Simulation summary

A (20-21) slab of Fe3Ni (P63/mmc, #194) was studied in r²SCAN, where its E_surf equals 1.72 J/m².
Within r2SCAN+rVV10, the (02-1) surface of LuWN2 (P-1) (remark: perhaps lowered by a distortion) is found to have an E_surf of 1.67 J/m².
A (110) slab of Fe9Co7 (Pm-3m, #221) was studied in r²SCAN, where its E_surf equals 2.71 J/m².
A (001) slab of La2Mn2O3Se2 (I4/mmm, #139) was studied in r²SCAN, where its E_surf equals 0.87 J/m².